Relaxed structures from a DFT study of an In vacancy near the interface of Al2O3 on In0.5Ga0.5As(110)

They can include metastable forms and reference structures, such as a clean host or a free molecule. Learned potentials proposed many of the starting structures, and made any amorphous part.

A periodic cell (Al60As54Ga30H4In23O90, net moment 1 μB), relaxed in HSE06:
261
Lattice="11.849 0 0 0 12.4576 0 0.4713 -0.3127 30.4117" pbc="T T T"
As 7.377 8.282 0.157
As 1.542 8.175 0.287
As 7.819 4.182 0.444
As 1.563 12.352 0.413
Ga 9.15 2.017 0.75
Ga 8.955 10.053 0.726
Ga 8.927 6.514 0.781
Ga 2.739 6.072 0.864
As 7.85 12.335 0.867
Ga 2.664 10.228 0.967
Ga 2.519 1.841 1.504
As 1.214 3.93 2.087
H 8.682 12.334 2.136
In 6.09 8.198 2.444
In 6.141 4.097 2.499
As 10.489 5.907 2.533
In 0.121 8.056 2.523
As 4.486 6.119 2.58
In 11.878 12.352 2.572
As 4.582 1.984 2.737
As 10.676 2.232 2.658
As 4.409 10.193 2.663
As 10.424 10.176 2.683
In 5.937 12.266 2.709
As 1.82 3.999 4.472
Ga 9.045 6.159 4.52
Ga 9.047 1.99 4.582
As 7.667 4.061 4.623
As 1.729 8.143 4.614
As 7.601 8.185 4.597
As 1.726 12.335 4.634
Ga 3.167 6.117 4.658
Ga 3.055 10.236 4.74
Ga 8.977 10.242 4.686
As 7.646 12.344 4.695
Ga 3.178 1.923 4.782
In 11.91 4.021 6.53
As 10.359 1.926 6.697
In 6.082 4.017 6.705
As 4.468 6.075 6.74
As 10.345 6.108 6.654
In 0.119 8.154 6.673
In 6.041 8.165 6.697
As 10.383 10.242 6.718
In 0.126 12.327 6.706
As 4.489 1.939 6.838
As 4.46 10.25 6.768
In 6.074 12.316 6.788
As 1.654 4.016 8.673
Ga 9.021 1.941 8.803
Ga 3.033 1.951 8.839
As 7.652 4.008 8.8
Ga 3.045 6.081 8.76
Ga 9.022 6.084 8.768
As 1.695 8.168 8.76
As 7.651 8.161 8.768
Ga 3.066 10.244 8.813
Ga 9.017 10.243 8.781
As 1.69 12.317 8.807
As 7.656 12.321 8.857
In 11.961 3.999 10.826
As 4.447 6.07 10.792
In 6.04 8.145 10.839
In 11.955 8.168 10.839
As 4.406 1.939 10.904
As 10.357 1.929 10.9
In 6.028 3.989 10.859
As 10.365 6.078 10.862
As 4.464 10.231 10.854
As 10.347 10.24 10.855
In 6.012 12.339 10.906
In 11.958 12.311 10.895
Ga 3.099 6.08 12.847
As 1.735 4.009 12.911
Ga 8.937 6.049 12.906
As 7.587 8.136 12.949
As 1.74 8.162 12.879
Ga 3.146 10.228 12.943
Ga 8.879 10.275 12.852
As 7.527 -0.112 13.033
Ga 3.089 1.923 13.013
Ga 8.958 1.92 12.974
As 7.561 3.99 12.98
As 1.747 12.281 12.956
In 11.819 8.164 14.797
As 10.261 10.221 14.84
As 10.34 6.03 14.938
In 11.877 12.251 14.921
As 10.465 1.95 14.963
In 12.021 4.022 15.01
As 4.355 6.082 14.966
As 4.511 10.25 15.036
As 4.44 1.921 15.145
In 5.979 4.012 15.098
In 6.008 8.116 15.06
In 6.186 -0.1 15.349
Ga 2.556 6.339 16.657
Ga 2.774 9.939 16.756
Ga 8.959 10.247 16.929
Ga 2.818 1.956 17.02
As 7.884 3.822 16.956
Ga 8.987 6.015 17.008
As 1.686 12.219 16.967
As 1.08 8.204 17.069
As 7.584 8.065 17.186
Ga 9.532 1.786 17.253
As 1.465 4.154 17.307
As 7.819 -0.051 17.435
H 3.499 9.498 18.21
H 7.112 3.887 18.255
O 3.554 6.673 18.252
O 10.37 10.001 18.3
O 10.725 2.806 18.438
O 9.948 5.552 18.828
O 3.409 1.488 18.909
O 10.488 0.476 19.04
Al 11.28 4.408 19.038
O 4.987 4.132 19.123
Al 11.028 11.354 19.213
Al 2.123 0.163 19.312
Al 3.826 5.391 19.398
Al 3.867 8.021 19.37
Al 7.073 8.504 19.634
O 5.269 9.12 19.595
Al 9.77 9.147 19.749
O 8.089 9.926 19.702
O 0.826 11.207 19.779
Al 11.152 1.829 19.944
O 8.794 7.708 19.863
Al 4.022 2.759 19.977
O 6.305 11.633 20.096
O 2.808 4.174 20.221
Al 9.007 6.073 20.238
O 3.259 11.296 20.219
O 1.109 1.399 20.258
O 2.304 8.405 20.313
O 5.94 2.369 20.434
Al 6.241 4.089 20.382
O 0.73 5.764 20.436
O 4.564 6.663 20.409
Al 4.919 10.659 20.395
O 7.356 5.442 20.51
Al 1.94 10.132 20.546
O 10.931 3.637 20.705
O 11.302 8.578 20.7
Al 6.335 0.744 20.78
O 10.106 10.78 20.778
Al 8.127 11.26 20.773
Al 0.823 7.447 20.901
O 8.065 0.592 21.122
O 6.753 8.007 21.411
Al 1.685 4.688 21.483
Al 5.91 6.423 21.554
O 10.676 1.244 21.685
O 3.552 2.2 21.657
Al 1.861 1.845 21.776
O 5.42 4.61 21.873
O 9.842 5.986 21.854
Al 11.22 9.995 21.985
O 5.248 0.462 22.086
Al 9.027 1.475 22.244
Al 10.229 4.258 22.214
O 1.233 10.003 22.164
O 5.011 10.237 22.152
O 7.782 10.551 22.411
O 1.151 3.263 22.496
O 8.759 3.207 22.617
Al 6.499 9.303 22.57
O 2.635 5.495 22.73
O 0.594 7.141 22.727
Al 11.479 0.475 23.049
O 1.426 0.571 22.955
Al 4.824 2.024 22.984
Al 10.651 7.211 22.987
O 5.181 6.679 23.132
O 10.45 8.938 23.199
Al 4.339 5.099 23.325
O 11.074 11.294 23.303
Al 4.778 11.667 23.268
O 8.961 0.499 23.72
O 11.152 4.453 23.69
Al 1.986 9.718 23.735
O 6.46 2.029 23.887
Al 1.981 6.678 23.923
O 2.908 8.238 23.859
O 4.289 3.474 24.019
Al 7.978 11.45 23.964
Al 7.605 3.365 24.122
O 3.216 10.964 24.147
O 4.089 0.804 24.155
O 6.179 8.775 24.197
O 6.279 11.761 24.209
O 11.194 1.624 24.346
Al 0.472 3.058 24.255
Al 4.552 7.707 24.399
Al 2.351 0.63 24.481
O 10.138 6.761 24.61
Al 10.744 10.099 24.608
O 6.899 4.794 24.688
O 3.643 6.077 24.912
O 0.718 9.742 24.926
O 2.065 2.307 24.962
O 8.897 10.35 24.968
Al 9.53 1.349 25.227
Al 11.247 5.4 25.237
Al 6.04 0.746 25.279
O 8.836 2.982 25.351
O 0.936 6.432 25.409
Al 3.719 2.839 25.552
O 12.078 3.891 25.816
Al 6.579 8.549 25.916
O 2.065 -0.12 26.04
O 7.745 0.538 25.968
Al 3.332 11.101 25.986
O 7.551 7.052 26.086
O 4.844 8.218 26.118
Al 9.301 7.081 26.155
O 5.014 1.844 26.336
Al 6.859 5.361 26.32
O 4.942 11.509 26.315
O 10.803 10.37 26.386
Al 3.814 5.669 26.643
O 3.019 4.043 26.712
O 10.244 5.707 26.752
O 2.541 9.774 26.828
Al 0.677 9.992 26.78
Al 9.012 10.154 26.792
O 10.139 1.494 26.861
O 7.162 9.869 26.925
O 5.393 5.521 27.135
Al 9.009 3.1 27.157
Al 1.335 3.711 27.151
Al 1.205 6.841 27.167
O 9.48 8.422 27.275
O 2.922 7.014 27.441
O 7.756 4.351 27.492
Al 3.759 8.62 27.494
O 12.187 8.316 27.591
Al 7.929 0.385 27.735
Al 5.772 10.776 27.692
Al 1.773 0.391 27.809
O 0.981 2.079 27.87
O 0.788 5.26 27.973
O 0.533 11.522 27.97
O 9.101 11.527 27.978
Al 4.957 1.257 28.099
Al 11.101 1.914 28.25
O 6.293 -0.077 28.299
O 3.393 0.587 28.274
O 8.085 2.029 28.272
O 10.421 3.563 28.325
Al 10.878 5.261 28.347
O 4.769 9.605 28.468
Al 10.691 8.295 28.62
Al 10.75 11.537 28.797
Al 6.988 3.345 28.861
O 5.456 2.636 28.98
O 10.551 6.656 29.335
O 10.745 0.759 29.497
O 10.606 9.857 29.482
H 3.478 4.858 30.017

A periodic cell (Al60As54Ga30H4In23O90, net moment 1 μB), relaxed in HSE06:
261
Lattice="11.849 0 0 0 12.4576 0 0.4713 -0.3127 30.4117" pbc="T T T"
As 7.343 8.454 0.12
As 1.554 8.389 0.247
As 7.557 4.378 0.402
H 0.77 4.327 0.545
As 1.688 0.241 0.633
Ga 8.999 10.186 0.592
Ga 8.883 6.646 0.706
As 7.931 0.121 0.809
Ga 2.804 6.418 0.987
Ga 2.706 10.42 0.959
Ga 2.915 2.341 1.074
Ga 8.818 2.446 1.206
H 8.744 -0.01 2.079
As 10.47 6.003 2.444
In 6.108 8.416 2.443
In 0.066 8.199 2.519
In 5.965 0.065 2.614
In 11.768 0.23 2.648
In 6.047 4.301 2.589
As 10.441 10.388 2.583
As 4.472 6.37 2.723
As 4.425 10.428 2.661
As 4.516 2.207 2.825
As 10.609 2.586 2.793
As 1.547 4.173 4.307
Ga 9.068 6.268 4.499
As 1.67 0.054 4.637
As 1.684 8.287 4.604
As 7.629 8.322 4.577
Ga 8.971 10.405 4.62
As 7.606 0.042 4.67
Ga 9.012 2.131 4.66
As 7.631 4.217 4.663
Ga 2.99 10.403 4.72
Ga 2.952 2.222 4.814
Ga 2.977 6.142 4.753
In 0.15 4.152 6.527
In 6.007 -0.001 6.748
In 11.921 0.009 6.71
In 6.011 4.15 6.726
As 10.343 6.198 6.655
In 6.013 8.287 6.66
In 11.909 8.285 6.657
As 4.417 10.37 6.739
As 10.336 10.38 6.691
As 4.414 2.073 6.801
As 10.35 2.097 6.757
As 4.415 6.217 6.755
As 1.623 4.111 8.741
Ga 8.986 6.179 8.742
As 1.65 8.262 8.747
As 1.66 -0.04 8.799
As 7.602 -0.034 8.826
Ga 8.983 2.038 8.825
Ga 3.01 2.055 8.838
As 7.61 4.104 8.807
Ga 3.01 6.175 8.784
As 7.608 8.254 8.753
Ga 3.023 10.334 8.792
Ga 8.96 10.343 8.752
As 4.415 6.133 10.816
In 6.005 8.206 10.83
In 11.906 8.23 10.819
As 4.429 10.291 10.835
As 10.302 10.311 10.835
In 5.976 -0.058 10.882
In 11.921 -0.078 10.877
As 4.38 2.003 10.91
As 10.311 1.993 10.944
In 5.997 4.055 10.868
In 11.916 4.069 10.857
As 10.314 6.144 10.858
Ga 8.844 10.298 12.837
As 1.684 4.045 12.944
Ga 3.078 6.108 12.871
Ga 8.905 6.088 12.912
As 1.705 8.182 12.855
As 7.549 8.172 12.95
Ga 3.098 10.247 12.909
As 1.724 12.319 12.931
As 7.487 -0.088 13.025
Ga 3.051 1.974 13.004
Ga 8.903 1.955 13.01
As 7.524 4.029 13.004
In 11.823 8.148 14.795
As 10.264 10.217 14.807
As 10.308 6.04 14.947
In 11.872 12.255 14.893
As 10.413 1.918 15.034
In 11.97 4.023 15.043
As 4.347 6.099 14.991
As 4.422 10.206 15.023
In 5.981 4.026 15.148
In 6.006 8.129 15.083
In 5.983 -0.12 15.229
As 4.373 1.974 15.158
Ga 2.543 6.35 16.678
Ga 2.716 9.96 16.785
Ga 8.985 10.089 16.888
Ga 2.753 1.972 17.041
As 7.913 3.777 17.002
As 1.611 12.224 16.977
As 7.893 -0.141 17.103
Ga 9.022 5.983 17.063
As 1.046 8.204 17.083
As 7.58 8.034 17.228
As 1.443 4.175 17.304
Ga 9.655 1.775 17.405
H 3.486 9.562 18.2
H 7.127 3.895 18.285
O 3.546 6.685 18.259
O 10.318 10.036 18.337
O 10.731 2.871 18.529
O 3.364 1.519 18.873
O 9.995 5.589 18.863
O 10.466 0.526 18.969
O 5.027 4.164 19.078
Al 11.374 4.481 19.107
Al 11.07 11.403 19.153
Al 2.122 0.159 19.325
Al 3.869 5.407 19.403
Al 3.884 8.028 19.375
O 5.939 11.902 19.449
O 5.305 9.108 19.48
Al 7.088 8.586 19.692
O 8.793 7.764 19.836
Al 9.789 9.18 19.803
O 0.827 11.206 19.782
Al 4.082 2.758 19.925
O 8.058 10.049 19.948
Al 11.121 1.865 20.024
O 1.079 1.399 20.244
O 2.848 4.17 20.18
Al 4.942 10.722 20.151
O 3.234 11.302 20.201
O 5.998 2.359 20.303
Al 6.289 4.087 20.341
Al 9.034 6.127 20.26
O 2.316 8.427 20.294
O 0.776 5.78 20.383
O 4.593 6.692 20.402
Al 6.316 0.676 20.537
O 7.394 5.46 20.496
Al 1.948 10.151 20.597
O 11.103 3.668 20.742
O 11.28 8.555 20.731
O 10.233 10.811 20.825
Al 0.846 7.461 20.894
O 8.004 0.473 21.081
Al 8.492 11.232 21.126
Al 1.734 4.686 21.445
O 6.804 8.012 21.432
Al 5.942 6.43 21.539
O 3.646 2.164 21.6
O 10.453 1.245 21.658
Al 1.942 1.836 21.727
O 5.44 4.609 21.805
O 9.919 6.012 21.843
O 5.32 0.39 21.933
O 5.228 10.237 21.887
Al 11.27 9.96 22.062
Al 10.371 4.287 22.219
O 1.211 9.913 22.181
Al 8.662 1.549 22.333
O 1.276 3.261 22.455
O 8.921 3.335 22.614
Al 6.613 9.351 22.586
O 2.694 5.487 22.69
O 0.64 7.124 22.705
O 7.926 10.587 22.654
O 1.407 0.535 22.785
Al 11.465 0.493 22.905
Al 5.026 1.962 22.855
Al 10.71 7.215 23.002
Al 4.79 11.574 23.008
O 5.219 6.626 23.12
O 6.832 2.146 23.152
Al 4.4 5.027 23.302
O 10.449 8.933 23.257
O 11.097 11.316 23.336
O 3.168 11.107 23.567
O 11.323 4.433 23.675
O 8.939 0.555 23.83
Al 2.031 9.778 23.776
Al 2.028 6.663 23.891
O 2.937 8.252 23.898
O 4.467 3.371 23.986
Al 7.67 3.455 23.985
O 4.293 0.791 24.152
O 11.315 1.675 24.207
Al 0.684 3.004 24.212
O 6.207 8.709 24.171
O 6.116 11.508 24.167
Al 2.474 0.306 24.266
Al 7.883 11.579 24.305
Al 4.578 7.664 24.366
O 10.194 6.666 24.586
O 6.842 4.739 24.698
Al 10.765 10.146 24.666
O 2.164 2.083 24.781
O 3.674 6.008 24.866
O 0.673 9.614 24.924
Al 9.794 1.547 25.042
O 8.975 10.388 25.083
Al 11.335 5.293 25.231
O 8.794 2.97 25.313
Al 3.735 2.615 25.42
O 0.987 6.352 25.376
Al 5.549 0.149 25.479
O 1.952 11.998 25.706
O 12.203 3.768 25.818
O 7.341 0.127 25.942
Al 6.6 8.409 25.871
O 7.573 6.926 26.086
Al 9.323 6.953 26.09
O 4.9 8.05 26.11
Al 6.828 5.26 26.343
O 4.864 1.587 26.427
O 4.731 11.303 26.43
O 3.07 3.896 26.585
Al 3.833 5.529 26.569
O 10.89 10.437 26.589
O 10.078 1.44 26.747
O 10.235 5.564 26.701
Al 0.806 9.829 26.741
Al 8.956 10.049 26.833
O 2.597 9.615 26.853
O 7.126 9.723 26.921
Al 3.012 11.371 26.893
Al 8.909 2.965 27.136
Al 1.232 6.727 27.124
Al 1.44 3.633 27.222
O 5.375 5.401 27.189
O 9.516 8.336 27.162
O 2.945 6.856 27.42
Al 3.787 8.459 27.442
O 7.66 4.191 27.506
O 12.19 8.174 27.539
Al 7.763 0.201 27.667
Al 5.738 10.56 27.728
O 0.75 5.191 27.937
O 9.025 11.451 27.943
O 1.04 2.063 27.97
O 0.912 11.151 28.038
Al 4.803 1.021 28.149
Al 11.139 1.849 28.073
O 3.194 0.187 28.175
O 7.946 1.855 28.186
O 10.335 3.431 28.302
Al 10.844 5.133 28.306
Al 10.886 11.261 28.318
O 6.16 -0.275 28.368
Al 10.693 8.179 28.537
O 4.736 9.419 28.517
Al 1.41 0.304 28.736
Al 6.848 3.156 28.835
O 11.304 0.405 29.009
O 5.325 2.374 29.078
O 10.483 6.556 29.274
O 10.59 9.759 29.342
As 2.599 3.993 30.259

A periodic cell (Al60As54Ga30H4In23O90, charge +3), relaxed in HSE06:
261
Lattice="11.849 0 0 0 12.4576 0 0.4713 -0.3127 30.4117" pbc="T T T"
As 7.34 8.289 0.144
As 1.587 8.268 0.24
As 7.842 4.187 0.425
As 1.554 12.266 0.391
Ga 9.175 2.026 0.64
Ga 2.929 6.347 0.747
Ga 8.937 10.055 0.697
Ga 8.925 6.547 0.751
As 7.904 12.359 0.937
Ga 2.733 10.254 0.995
Ga 2.394 1.642 1.678
H 8.748 12.345 2.198
As 0.782 3.466 2.327
In 6.139 4.07 2.451
As 10.455 5.861 2.507
In 0.148 7.964 2.496
In 6.124 8.204 2.465
As 4.5 6.122 2.585
In 0.073 12.111 2.568
As 10.662 1.979 2.663
As 10.385 10.039 2.676
As 4.451 10.2 2.697
In 5.934 12.313 2.725
As 4.519 1.999 2.753
Ga 9.05 6.135 4.517
As 1.72 3.87 4.572
As 7.65 4.043 4.605
Ga 3.076 6.042 4.622
As 1.714 8.104 4.607
As 7.596 8.146 4.628
Ga 9.038 1.999 4.693
Ga 8.971 10.194 4.701
As 1.726 12.273 4.654
As 7.671 12.332 4.7
Ga 3.172 1.871 4.836
Ga 3.068 10.187 4.753
In 11.891 3.984 6.645
In 6.073 3.959 6.702
As 4.419 5.989 6.702
As 10.325 6.061 6.669
In 0.103 8.1 6.67
In 6.002 8.081 6.696
As 10.372 10.191 6.73
In 0.117 12.265 6.717
As 10.366 1.878 6.771
As 4.464 10.192 6.78
In 6.081 12.259 6.787
As 4.497 1.874 6.872
As 1.655 3.956 8.739
As 1.691 8.107 8.75
Ga 8.989 1.881 8.847
As 7.633 3.956 8.81
Ga 3.038 6.018 8.759
Ga 9.001 6.031 8.777
As 7.619 8.093 8.771
Ga 3.054 10.183 8.81
Ga 8.995 10.169 8.783
As 1.686 12.26 8.812
Ga 3.026 1.89 8.854
As 7.65 12.252 8.865
As 4.426 6.012 10.81
In 6.024 8.081 10.843
In 11.952 8.086 10.823
As 10.351 10.168 10.845
As 4.396 1.888 10.916
As 10.352 1.866 10.938
In 6.017 3.933 10.87
In 11.946 3.943 10.862
As 10.35 6.015 10.87
As 4.444 10.162 10.856
In 11.948 12.245 10.889
In 5.976 12.276 10.879
Ga 8.879 10.181 12.825
Ga 3.095 5.989 12.875
Ga 8.944 5.991 12.917
As 1.711 8.08 12.881
As 7.585 8.069 12.947
Ga 3.11 10.136 12.922
As 1.751 12.219 12.939
Ga 3.081 1.868 13.011
Ga 8.934 1.865 12.991
As 1.704 3.932 12.952
As 7.563 3.937 12.999
As 7.538 12.269 12.982
In 11.819 8.084 14.823
As 10.264 10.208 14.817
In 11.933 12.196 14.928
As 10.448 1.846 15.031
As 4.394 6.011 14.976
As 10.315 5.971 14.973
As 4.445 10.11 15.022
As 4.429 1.897 15.149
In 6.034 3.93 15.136
In 12.013 3.98 15.072
In 6.034 8.04 15.056
In 6.002 12.232 15.167
Ga 2.602 6.334 16.653
Ga 2.732 9.937 16.786
Ga 8.989 9.977 16.909
As 8.029 12.248 16.89
Ga 2.824 1.989 17.042
As 1.694 12.235 16.98
As 7.946 3.673 17.055
Ga 9.038 5.9 17.093
As 1.072 8.174 17.086
As 7.57 7.926 17.219
As 1.509 4.186 17.312
Ga 9.774 1.82 17.437
O 3.574 6.72 18.246
H 3.492 9.54 18.211
O 10.376 10.053 18.279
H 7.174 3.729 18.353
O 10.918 2.931 18.509
O 3.415 1.536 18.907
O 9.979 5.599 18.874
O 10.455 0.607 18.959
O 5.006 4.185 19.119
Al 11.398 4.563 19.187
Al 11.016 11.446 19.166
Al 2.139 0.21 19.329
Al 3.853 5.447 19.404
Al 3.878 8.072 19.369
Al 7.079 8.566 19.643
O 5.285 9.185 19.553
Al 9.787 9.212 19.748
O 8.089 10.009 19.651
O 0.8 11.28 19.774
O 8.804 7.782 19.869
Al 11.2 1.93 20.006
Al 4.035 2.815 19.975
O 6.304 11.751 19.957
O 2.814 4.236 20.213
O 3.25 11.338 20.182
O 1.124 1.444 20.276
Al 9.002 6.145 20.261
O 2.29 8.444 20.283
Al 4.939 10.742 20.337
O 5.955 2.42 20.422
Al 6.255 4.141 20.39
O 0.688 5.769 20.387
O 4.574 6.729 20.408
O 7.358 5.506 20.499
Al 1.923 10.177 20.522
O 11.315 8.648 20.666
O 10.108 10.862 20.74
Al 6.335 0.798 20.782
O 10.931 3.69 20.779
Al 8.159 11.302 20.784
Al 0.808 7.484 20.869
O 8.074 0.636 21.09
O 6.758 8.068 21.401
Al 1.696 4.726 21.492
O 3.567 2.252 21.649
Al 5.915 6.48 21.556
O 10.667 1.26 21.66
Al 1.883 1.892 21.796
O 5.427 4.666 21.867
O 9.829 6.045 21.868
Al 11.23 10.059 21.969
O 5.24 0.493 22.061
O 1.237 10.055 22.146
O 5.03 10.302 22.087
Al 9.02 1.519 22.239
Al 10.189 4.316 22.259
O 7.785 10.608 22.397
O 1.165 3.311 22.503
O 8.736 3.246 22.622
Al 6.495 9.363 22.561
O 2.648 5.552 22.71
O 0.589 7.159 22.681
Al 11.481 0.521 23.044
O 1.428 0.615 22.956
Al 4.826 2.058 22.989
Al 10.653 7.261 22.993
O 5.191 6.73 23.131
O 10.458 8.989 23.168
Al 4.766 11.697 23.24
Al 4.355 5.146 23.331
O 11.07 11.343 23.286
O 8.958 0.541 23.708
O 11.149 4.507 23.701
Al 1.984 9.761 23.721
O 2.9 8.278 23.836
O 6.446 2.046 23.884
Al 1.983 6.721 23.91
O 4.283 3.515 24.011
Al 7.966 11.503 23.979
O 4.082 0.831 24.138
Al 7.569 3.391 24.136
O 3.235 10.981 24.131
O 6.165 8.837 24.182
O 6.259 11.78 24.185
O 11.186 1.681 24.326
Al 0.47 3.111 24.262
Al 4.547 7.761 24.386
Al 2.349 0.69 24.481
O 10.142 6.822 24.613
Al 10.738 10.144 24.595
O 6.858 4.821 24.697
O 3.644 6.123 24.901
O 0.712 9.789 24.909
O 2.063 2.36 24.965
O 8.894 10.383 24.954
Al 9.528 1.394 25.211
Al 11.246 5.454 25.244
Al 5.988 0.736 25.296
O 8.818 3.018 25.347
O 0.936 6.484 25.393
Al 3.719 2.899 25.555
O 12.074 3.942 25.822
O 7.724 0.542 25.949
Al 6.573 8.602 25.901
O 2.07 -0.084 26.023
Al 3.342 11.14 25.963
O 7.54 7.1 26.069
Al 9.289 7.132 26.15
O 4.836 8.274 26.104
O 4.987 1.88 26.338
Al 6.845 5.411 26.324
O 4.947 11.586 26.305
O 10.798 10.419 26.377
Al 3.816 5.726 26.634
O 3.02 4.102 26.712
O 10.136 1.529 26.845
O 10.236 5.76 26.751
O 2.537 9.825 26.814
Al 0.674 10.043 26.765
Al 9.005 10.202 26.782
O 7.154 9.922 26.914
Al 9.002 3.145 27.147
Al 1.338 3.767 27.151
O 5.388 5.588 27.156
Al 1.203 6.893 27.152
O 9.468 8.471 27.272
O 2.92 7.065 27.437
O 7.749 4.395 27.488
Al 3.754 8.672 27.48
O 12.184 8.366 27.585
Al 7.913 0.42 27.716
Al 5.767 10.829 27.687
Al 1.772 0.442 27.771
O 0.984 2.126 27.855
O 0.786 5.317 27.968
O 0.522 11.586 27.961
O 9.094 11.571 27.981
Al 4.935 1.302 28.11
Al 11.105 1.964 28.218
O 6.282 -0.029 28.305
O 3.373 0.62 28.298
O 8.081 2.063 28.254
O 10.417 3.607 28.313
Al 10.877 5.308 28.34
O 4.758 9.66 28.457
Al 10.684 8.339 28.602
Al 6.983 3.376 28.84
Al 10.742 11.579 28.784
O 5.446 2.688 28.977
O 10.547 6.702 29.339
O 10.737 0.824 29.49
O 10.598 9.897 29.481
H 3.238 4.769 30.253
